Simulation summary

Within DFT (r2SCAN), Y2Au3Ga2 (#12) is found to have a theoretical band gap with SOC of 0.00 eV. Within DFT (r2SCAN), Sr8Ga2P (#12) is found to have a logarithmic volume derivative of the magnetic moment of 0.52 and a bulk modulus (K) of 15.5 GPa. Within DFT (r2SCAN), Ca2MnIr3Ga4 (#115) is found to have a worst-axis resistivity scaling figure of merit ρ0 × λ of 43.1 ×10⁻¹⁶ Ω m². YTi2Ga4 (#139) was studied in DFT (r2SCAN), where its plasma energy ħω_p equals 2.70 eV, its root-mean-square Fermi velocity equals 3.11 ×10⁵ m/s, its ρ0 × λ equals 22.6 ×10⁻¹⁶ Ω m², its minimum plasma energy ħω_p equals 2.55 eV, its ħω_p (max) equals 2.96 eV and its resistivity scaling figure of merit ρλ for the best axis equals 20.0 ×10⁻¹⁶ Ω m². Within r²SCAN+rVV10, P2Se3 (#14) is found to have a hole effective mass at 7 degrees from the crystallographic c direction of 0.79 m_0, a hole effective mass along the b axis of 2.9 m_0 and a valence-band hole effective mass at an angle of 7° to the reciprocal axis a* of 4.2 m_0. Within DFT (r2SCAN), Hf3Se (Cmcm) is found to have a Hf 5d PDOS at EF (states/eV/Hf atom) of 0.66 and a Se 4p PDOS at EF (states/eV/Se atom) of 0.039. Within DFT (r2SCAN), Au4In2SnSb (Fmmm) is found to have a 5d-projected electron count per Au site in the occupied bands of 9.6, an Au 5d-band center vs. EF (occupied states) of -4.78 eV, a 5s-projected electron count per In site in the occupied bands of 1.5, an In 5s-band center vs. EF (occupied states) of -5.05 eV, a 5p-projected electron count per In site in the occupied bands of 1.8 and an In 5p-band center vs. EF (occupied states) of -3.75 eV. Within r²SCAN+SOC, MgMnV4O12 (#5) is found to have an anisotropy constant K of 0.032 MJ/m³, a magnetocrystalline anisotropy energy of 0.048 meV per magnetic atom and a net spin magnetization of 0.24 T. SrSb2O6 (P63/mcm) was studied in DFT (r2SCAN), where its energy separation between the two highest valence bands equals 0.14 eV. Within r²SCAN+rVV10, PbSn2Se2S (Fmm2) is found to have a convex hull distance ΔE_hull of 47 meV atom⁻¹, a cohesive energy of 3.60 eV per atom, a D_calc of 6.58 g/cc and a formation energy with SOC of -0.469 eV per atom. Within r²SCAN+U, AgMo3O6(PO4)2 (#11) is found to have an electron density-of-states effective mass of 6.8 m_0, an effective density of states in the conduction band at room temperature of 4.4e+20 cm⁻³, an energy separation to the next conduction band of the same spin of 0.00 eV, an energy distance to the bottom of the conduction band of opposite spin of 0.13 eV, a hole effective mass of 5.1 m_0 and a mdh* of 4.7 m_0. Rb4Sm3NpS8 (R-3m) was studied in r²SCAN+rVV10, where its μ_Np (excl. 4f moments) equals 3.63 μ_B. C14H17F2NO4 (#2) was studied in r²SCAN+rVV10, where its energy separation between the two highest valence bands equals 0.00 eV. Na2Ra2UO2S4 (#2) was studied in hybrid DFT (HSE06), where its theoretical direct gap Eg^dir equals 2.63 eV, its theoretical band gap with SOC equals 2.39 eV and its theoretical direct band gap with SOC equals 2.39 eV. CaTa2O3(PO4)2 (C2/c) was studied in DFT (r2SCAN), where its convex hull distance ΔE_hull equals 0.0 meV atom⁻¹, its cohesive energy equals 6.46 eV per atom, its D_calc equals 5.05 g/cc and its formation energy with SOC equals -2.953 eV per atom. monoclinic K3NaCr2O8 was studied in DFT (r2SCAN), where its average Bader volume of K equals 19.2 Å3, its average Bader volume of Na equals 8.1 Å3, its average Bader volume of Cr equals 7.1 Å3 and its average Bader volume of O equals 17.5 Å3.